Computed values

1. MnFe4 [I4/mmm], (001) surface plane, 14.0 Å thick: MEAM (force field) surface energy 2.48 J/m2
2. SrLa2Ag [P4mm]: r²SCAN+SOC density of states within about 0.4 eV of the Fermi level 1.162 states/eV per atom
3. ZnAlSbTe [R3m], (11-20) surface plane, 8.7 Å thick: hybrid DFT (HSE06) ionization energy 5.48 eV
4. BeZnI4 [I222], Cu substituting for Zn, 1 in 8: EV93 net spin moment of the cell 1.069 μB, largest spin moment on one atom 0.357 μB
5. CoNi5 [P4/mmm], (110) surface plane, 5.2 Å thick: DFT (PBEsol) largest spin moment on one atom 1.951 μB
6. In2AlN2As [P3m1], neutral nitrogen monovacancy (next to 4 In), cell size N_atoms = 24: OFR2 density of states within about 0.4 eV of the Fermi level 0.166 states/eV per atom
7. D03 Fe3Ga [Fm-3m], Ge substituting for Fe (next to 8 Fe), 4.17% Ge: v2-sregTM density of states within about 0.4 eV of the Fermi level 0.895 states/eV per atom, spin polarisation near the Fermi level -40.45 %, net spin moment of the cell 47.51 μB, largest spin moment on one atom 2.417 μB
8. Ca2Pd6Si [R-3m], germanium dopant on a silicon site, site fraction 1/4: hybrid DFT (HSE06) substitution energy 0.78 eV